First-principles data

crystal & space group & system & functional & remark & result & experiment \\
\hline
TiVTc4 & P4/mmm & (102) surface & DFT-PBEsol & - & surface energy 3.2 J/m² & - \\
M′-type samarium tantalate & - & - & DFT (r2SCAN) & 4f levels left out & calculated band gap 4.5 eV & SmTaO4 (monoclinic): optical gap = 3.68 eV (diffuse reflectance) \\
SrPtIr2O6 & Cmmm & - & DFT (r2SCAN) & - & density 10.40 g/cm³; cohesive energy 5.18 eV/atom; states at Fermi level 0.531 per eV per atom & - \\
AlRhO3 & R3m & - & hybrid DFT (HSE06) & - & calculated band gap 3.8 eV & - \\
CsSrBi & P4/nmm, #129 & - & DFT (r2SCAN) & - & bulk modulus 15 GPa & - \\
Fe$_{2}$PdF$_{6}$ & P4$_{2}$/mnm, #136 & - & r²SCAN+U & - & net moment 0.0 μB per atom & - \\
LiPdCrO$_{4}$ & P2/m, #10 & - & r²SCAN+DMFT at 600 K with no U on the anions & - & photon energy at which an insulator's absorption reaches 5 per μm by DMFT 1.6 eV; solar absorptance of a 200 nm film by DMFT 58 %; absorption coefficient at 633 nm by DMFT 11.6 per μm; reflectance at 633 nm by DMFT 24 % & - \\
Tl$_{4}$CaTe$_{3}$ & I4/mcm, #140 & temperature: 300, bands: hse06, carriers: holes, doping: 19 & AMSET without the carriers' screening of phonons (r²SCAN's bands fitted to HSE06's, with spin-orbit coupling) & - & mobility of holes at 300 K by AMSET 198 cm²/(V s); mobility of holes at 300 K by AMSET along the second-best axis 166 cm²/(V s); share of polar phonons in the pure crystal's scattering of holes at 300 K 99 %; rate at which polar phonons scatter holes in the pure crystal at 300 K 53.9 per ps; mobility with 10¹⁹ holes per cm³ at 300 K by AMSET 151 cm²/(V s); conductivity with 10¹⁹ holes per cm³ at 300 K by AMSET 242 S/cm & - \\
K8LiTe & R3m & - & DFT (r2SCAN) & the magnetic order is undecided & largest atomic moment 0.02 μB; magnetisation 0.01 T; size of the spin polarisation at Fermi level 1 % & - \\
Si2OS3 & R-3 & - & r²SCAN+rVV10 & - & highest vibration at Γ, without the longitudinal shift 1162 cm⁻¹; strongest Raman line between 120 and 400 cm⁻¹ 303 cm⁻¹; scattering efficiency of the strongest Raman line between 120 and 400 cm⁻¹ 593.6 10⁻⁹ per cm and steradian; share of the strongest Raman line between 120 and 400 cm⁻¹ in the spectrum's area 52 %; scattering efficiency of all the Raman lines between 120 and 400 cm⁻¹, longitudinal ones aside 960.1 10⁻⁹ per cm and steradian & - \\
Hf2Si3 & Pmmn & - & DFT (r2SCAN) & - & phonon-limited resistivity at 300 K along the best direction in r2SCAN 15.69 μΩ cm; ratio of the highest to the lowest resistivity by direction in r2SCAN 2.64; phonon-limited resistivity at 77 K by Ziman's formula in r2SCAN 2.40 μΩ cm; rise of the phonon-limited resistivity with temperature at 300 K in r2SCAN 0.395 % per K; Drude lifetime of the electrons at 300 K in r2SCAN 14.8 fs; plasma energy in r2SCAN 3.99 eV & - \\
YSc$_{2}$Al$_{9}$ & Cmmm, #65 & - & DFT (r2SCAN) & - & energy of formation -0.5 eV per atom & - \\